First-principles data

LaMn₂C₂ (Fddd) | DFT (r2SCAN) | interband ε2 (0.5 eV) 58 | interband ε2 (0.75 eV) 35 | interband ε2 (1 eV) 24 | interband ε2 (1.25 eV) 24 | interband ε2 (1.5 eV) 19 | interband ε2 (2 eV) 16
Ca2Pt2Sn (Immm) | DFT (r2SCAN) | interband ε2 (0.5 eV) 27 | interband ε2 (0.75 eV) 22 | interband ε2 (1 eV) 27 | interband ε2 (1.25 eV) 23 | interband ε2 (1.5 eV) 13 | interband ε2 (2 eV) 8.0
Pt₃Ge (Imma) | DFT (r2SCAN) | interband ε2 (3 eV) 17 | interband ε2 (5 eV) 8.6
HfSe (I4₁md) | DFT (r2SCAN) | interband ε2 (3 eV) 13 | interband ε2 (5 eV) 9.0
Mg₃Rh₂PtZn₃ (P6̄2m) | DFT (r2SCAN) | interband ε2 (3 eV) 12 | interband ε2 (5 eV) 7.0
Sr₈Al (I4/mmm) | DFT (r2SCAN) | interband ε2 (0.5 eV) 74 | interband ε2 (0.75 eV) 45 | interband ε2 (1 eV) 22 | interband ε2 (1.25 eV) 16 | interband ε2 (1.5 eV) 13 | interband ε2 (2 eV) 8.0
AgZn₅Al (C2/c) | DFT (r2SCAN) | interband ε2 (0.5 eV) 79 | interband ε2 (0.75 eV) 57 | interband ε2 (1 eV) 50 | interband ε2 (1.25 eV) 51 | interband ε2 (1.5 eV) 48 | interband ε2 (2 eV) 40
NdMg2Ag (Fm-3m) | DFT (r2SCAN) | interband ε2 (3 eV) 7.4 | interband ε2 (5 eV) 8.4